Calculated properties

Calculations on dicesium telluride (#62) with r²SCAN+rVV10 yield a rms displacement at 298 K (Cs, a) of 0.254 Å, a rms displacement at 298 K (Cs, b) of 0.206 Å, a rms displacement at 298 K (Cs, c) of 0.205 Å, a rms displacement at 298 K (Te, a) of 0.231 Å, a rms displacement at 298 K (Te, b) of 0.176 Å and a rms displacement at 298 K (Te, c) of 0.179 Å. With DFT (r2SCAN), we obtain for neodymium orthotantalate (#13) a rms displacement at 298 K (O, a) of 0.078 Å, a rms displacement at 298 K (O, b) of 0.079 Å and a rms displacement at 298 K (O, c) of 0.080 Å. Calculations on Al2TiBr8 (Pnnm) with r²SCAN+U+rVV10 yield a rms displacement at 298 K (Br, a) of 0.152 Å, a rms displacement at 298 K (Br, b) of 0.164 Å and a rms displacement at 298 K (Br, c) of 0.187 Å. Calculations on V₃Ca₂O₈ (#173) with r²SCAN+U yield a rms displacement at 298 K (Ca, c) of 0.083 Å, a rms displacement at 298 K (Ca, perpendicular to c) of 0.090 Å, a rms displacement at 298 K (V, c) of 0.089 Å, a rms displacement at 298 K (V, perpendicular to c) of 0.078 Å, a rms displacement at 298 K (O, c) of 0.093 Å and a rms displacement at 298 K (O, perpendicular to c) of 0.086 Å. Calculations on AuK₅O₂Te (#123) with r²SCAN+rVV10 yield a rms displacement at 298 K (K, c) of 0.153 Å, a rms displacement at 298 K (K, perpendicular to c) of 0.151 Å, a rms displacement at 298 K (Au, c) of 0.100 Å, a rms displacement at 298 K (Au, perpendicular to c) of 0.115 Å, a rms displacement at 298 K (O, c) of 0.105 Å and a rms displacement at 298 K (O, perpendicular to c) of 0.131 Å. With DFT (r2SCAN), we obtain for AlGaZnO₄ (#74) a rms displacement at 298 K (Al, a) of 0.057 Å, a rms displacement at 298 K (Al, b) of 0.063 Å, a rms displacement at 298 K (Al, c) of 0.059 Å, a rms displacement at 298 K (O, a) of 0.064 Å, a rms displacement at 298 K (O, b) of 0.064 Å and a rms displacement at 298 K (O, c) of 0.064 Å. Calculations on Pt₃Ta (#59) with DFT (r2SCAN) yield a rms displacement at 298 K (Ta, a) of 0.060 Å, a rms displacement at 298 K (Ta, b) of 0.058 Å, a rms displacement at 298 K (Ta, c) of 0.059 Å, a rms displacement at 298 K (Pt, a) of 0.066 Å, a rms displacement at 298 K (Pt, b) of 0.060 Å and a rms displacement at 298 K (Pt, c) of 0.061 Å. Calculations on Pr₂Te₄O₁₁ (#15) with DFT (r2SCAN) yield a rms displacement at 298 K (Pr, a) of 0.071 Å, a rms displacement at 298 K (Pr, b) of 0.083 Å, a rms displacement at 298 K (Pr, c) of 0.087 Å, a rms displacement at 298 K (Te, a) of 0.089 Å, a rms displacement at 298 K (Te, b) of 0.088 Å and a rms displacement at 298 K (Te, c) of 0.086 Å. With DFT (r2SCAN), we obtain for LaB₂O₄F (#61) a rms displacement at 298 K (La, a) of 0.079 Å, a rms displacement at 298 K (La, b) of 0.073 Å, a rms displacement at 298 K (La, c) of 0.077 Å, a rms displacement at 298 K (B, a) of 0.116 Å, a rms displacement at 298 K (B, b) of 0.075 Å and a rms displacement at 298 K (B, c) of 0.077 Å. With r²SCAN+rVV10, we obtain for beta-BiKP₂Se₆ a rms displacement at 298 K (K, a) of 0.180 Å, a rms displacement at 298 K (K, b) of 0.169 Å, a rms displacement at 298 K (K, c) of 0.171 Å, a rms displacement at 298 K (Bi, a) of 0.150 Å, a rms displacement at 298 K (Bi, b) of 0.144 Å and a rms displacement at 298 K (Bi, c) of 0.168 Å. Calculations on ScInP₂O₈ (#119) with DFT (r2SCAN) yield a rms displacement at 298 K (Sc, c) of 0.059 Å, a rms displacement at 298 K (Sc, perpendicular to c) of 0.066 Å, a rms displacement at 298 K (In, c) of 0.056 Å, a rms displacement at 298 K (In, perpendicular to c) of 0.065 Å, a rms displacement at 298 K (P, c) of 0.051 Å and a rms displacement at 298 K (P, perpendicular to c) of 0.063 Å. With r²SCAN+rVV10, we obtain for SnTl₂As₂S₆ (#147) a rms displacement at 298 K (Tl, c) of 0.146 Å, a rms displacement at 298 K (Tl, perpendicular to c) of 0.221 Å, a rms displacement at 298 K (Sn, c) of 0.134 Å, a rms displacement at 298 K (Sn, perpendicular to c) of 0.098 Å, a rms displacement at 298 K (As, c) of 0.119 Å and a rms displacement at 298 K (As, perpendicular to c) of 0.123 Å. With DFT (r2SCAN), we obtain for BiGeSbO₆ (#163) a rms displacement at 298 K (Bi, c) of 0.073 Å, a rms displacement at 298 K (Bi, perpendicular to c) of 0.078 Å, a rms displacement at 298 K (Ge, c) of 0.071 Å, a rms displacement at 298 K (Ge, perpendicular to c) of 0.057 Å, a rms displacement at 298 K (Sb, c) of 0.068 Å and a rms displacement at 298 K (Sb, perpendicular to c) of 0.054 Å. With DFT (r2SCAN), we obtain for strontium copper tetrasilicate (#130) a rms displacement at 298 K (O, c) of 0.135 Å and a rms displacement at 298 K (O, perpendicular to c) of 0.119 Å. Calculations on In₄IrBa (#51) with DFT (r2SCAN) yield a rms displacement at 298 K (Ba, a) of 0.124 Å, a rms displacement at 298 K (Ba, b) of 0.096 Å, a rms displacement at 298 K (Ba, c) of 0.096 Å, a rms displacement at 298 K (Ir, a) of 0.078 Å, a rms displacement at 298 K (Ir, b) of 0.083 Å and a rms displacement at 298 K (Ir, c) of 0.089 Å. With r²SCAN+U, we obtain for Y2ZnMnO6 (P21/c) a rms displacement at 298 K (Y, a) of 0.069 Å, a rms displacement at 298 K (Y, b) of 0.062 Å, a rms displacement at 298 K (Y, c) of 0.070 Å, a rms displacement at 298 K (Zn, a) of 0.074 Å, a rms displacement at 298 K (Zn, b) of 0.074 Å and a rms displacement at 298 K (Zn, c) of 0.069 Å. With DFT (r2SCAN), we obtain for hexagonal terbium trihydroxide (#176) a rms displacement at 298 K (Tb, c) of 0.065 Å, a rms displacement at 298 K (Tb, perpendicular to c) of 0.079 Å, a rms displacement at 298 K (O, c) of 0.098 Å, a rms displacement at 298 K (O, perpendicular to c) of 0.093 Å, a rms displacement at 298 K (H, c) of 0.239 Å and a rms displacement at 298 K (H, perpendicular to c) of 0.155 Å. Calculations on Ca₃La₃B₅O₁₅ (#186) with DFT (r2SCAN) yield a rms displacement at 298 K (O, c) of 0.094 Å and a rms displacement at 298 K (O, perpendicular to c) of 0.087 Å. Calculations on aluminium thiophosphate (#23) with r²SCAN+rVV10 yield a rms displacement at 298 K (S, a) of 0.126 Å, a rms displacement at 298 K (S, b) of 0.188 Å and a rms displacement at 298 K (S, c) of 0.186 Å. With r²SCAN+rVV10, we obtain for AgYBaSe₂S (#63) a rms displacement at 298 K (Y, a) of 0.083 Å, a rms displacement at 298 K (Y, b) of 0.096 Å, a rms displacement at 298 K (Y, c) of 0.084 Å, a rms displacement at 298 K (Se, a) of 0.095 Å, a rms displacement at 298 K (Se, b) of 0.093 Å and a rms displacement at 298 K (Se, c) of 0.095 Å. With DFT (r2SCAN), we obtain for NbPrNaKO₅ (#129) a rms displacement at 298 K (Nb, c) of 0.067 Å, a rms displacement at 298 K (Nb, perpendicular to c) of 0.071 Å, a rms displacement at 298 K (O, c) of 0.110 Å and a rms displacement at 298 K (O, perpendicular to c) of 0.092 Å. With DFT (r2SCAN), we obtain for Ca2PtO4 (Pbam) a rms displacement at 298 K (Ca, a) of 0.073 Å, a rms displacement at 298 K (Ca, b) of 0.089 Å, a rms displacement at 298 K (Ca, c) of 0.066 Å, a rms displacement at 298 K (Pt, a) of 0.058 Å, a rms displacement at 298 K (Pt, b) of 0.057 Å and a rms displacement at 298 K (Pt, c) of 0.048 Å. Calculations on MgGaAlTe4 (I-4) with r²SCAN+rVV10 yield a rms displacement at 298 K (Te, c) of 0.117 Å and a rms displacement at 298 K (Te, perpendicular to c) of 0.118 Å. With DFT (r2SCAN), we obtain for TaZr₅Si₄ (#83) a rms displacement at 298 K (Zr, c) of 0.061 Å, a rms displacement at 298 K (Zr, perpendicular to c) of 0.058 Å, a rms displacement at 298 K (Ta, c) of 0.069 Å, a rms displacement at 298 K (Ta, perpendicular to c) of 0.053 Å, a rms displacement at 298 K (Si, c) of 0.066 Å and a rms displacement at 298 K (Si, perpendicular to c) of 0.063 Å. Calculations on WMoSe4 (P-6m2) with r²SCAN+rVV10 yield a rms displacement at 298 K (W, c) of 0.075 Å, a rms displacement at 298 K (W, perpendicular to c) of 0.060 Å, a rms displacement at 298 K (Mo, c) of 0.077 Å, a rms displacement at 298 K (Mo, perpendicular to c) of 0.062 Å, a rms displacement at 298 K (Se, c) of 0.080 Å and a rms displacement at 298 K (Se, perpendicular to c) of 0.072 Å. With DFT (r2SCAN), we obtain for Ca₃SrGe₂ (#26) a rms displacement at 298 K (Ge, a) of 0.105 Å, a rms displacement at 298 K (Ge, b) of 0.104 Å and a rms displacement at 298 K (Ge, c) of 0.111 Å. With r²SCAN+U, we obtain for orthorhombic perovskite sodium iron trifluoride a rms displacement at 298 K (Na, a) of 0.119 Å, a rms displacement at 298 K (Na, b) of 0.152 Å, a rms displacement at 298 K (Na, c) of 0.129 Å, a rms displacement at 298 K (Fe, a) of 0.085 Å, a rms displacement at 298 K (Fe, b) of 0.092 Å and a rms displacement at 298 K (Fe, c) of 0.090 Å. With DFT (r2SCAN), we obtain for VCdNaO₄ (#63) a rms displacement at 298 K (V, a) of 0.076 Å, a rms displacement at 298 K (V, b) of 0.078 Å, a rms displacement at 298 K (V, c) of 0.080 Å, a rms displacement at 298 K (O, a) of 0.119 Å, a rms displacement at 298 K (O, b) of 0.109 Å and a rms displacement at 298 K (O, c) of 0.101 Å. Calculations on Cu3MnSe2S2 (Cmm2) with DFT (r2SCAN) yield a rms displacement at 298 K (Se, a) of 0.104 Å, a rms displacement at 298 K (Se, b) of 0.112 Å, a rms displacement at 298 K (Se, c) of 0.108 Å, a rms displacement at 298 K (S, a) of 0.108 Å, a rms displacement at 298 K (S, b) of 0.104 Å and a rms displacement at 298 K (S, c) of 0.108 Å. With r²SCAN+U, we obtain for RbCr(SO4)2 (P-3) a rms displacement at 298 K (Rb, c) of 0.164 Å, a rms displacement at 298 K (Rb, perpendicular to c) of 0.128 Å, a rms displacement at 298 K (Cr, c) of 0.092 Å, a rms displacement at 298 K (Cr, perpendicular to c) of 0.069 Å, a rms displacement at 298 K (S, c) of 0.090 Å and a rms displacement at 298 K (S, perpendicular to c) of 0.075 Å. Calculations on Au₂Ba₄AsP (#10) with r²SCAN+rVV10 yield a rms displacement at 298 K (Ba, a) of 0.126 Å, a rms displacement at 298 K (Ba, b) of 0.118 Å, a rms displacement at 298 K (Ba, c) of 0.122 Å, a rms displacement at 298 K (Au, a) of 0.148 Å, a rms displacement at 298 K (Au, b) of 0.152 Å and a rms displacement at 298 K (Au, c) of 0.157 Å. Calculations on AlGaBaSe₄ (#125) with r²SCAN+rVV10 yield a rms displacement at 298 K (Ba, c) of 0.145 Å, a rms displacement at 298 K (Ba, perpendicular to c) of 0.109 Å, a rms displacement at 298 K (Ga, c) of 0.085 Å, a rms displacement at 298 K (Ga, perpendicular to c) of 0.119 Å, a rms displacement at 298 K (Al, c) of 0.092 Å and a rms displacement at 298 K (Al, perpendicular to c) of 0.113 Å.